Computed values

formula  symmetry  case  functional  remark  result
WMoTe4  P-3m1  +0.8% biaxial strain in the (0001) plane  GLLB-SC  doubtful  hole effective mass (harmonic mean over directions) 0.524 m_e
beta-NaS  -  -  BLYP  -  hole effective mass (harmonic mean over directions) 1.004 m_e
ScAlO3  Cm  -2.4% uniaxial strain along [001]  GGA-PBEsol  -  hole effective mass (harmonic mean over directions) 2.829 m_e; elastic strain energy 2.896 meV atom⁻¹; uniaxial stress (tension positive) -3.133 GPa
orthorhombic HfGeTi<sub>2</sub>O<sub>8</sub>  No. 25  +2.25% shear strain between [010] and [001]  GLLB-SC  doubtful  hole effective mass (harmonic mean over directions) 2.728 m_e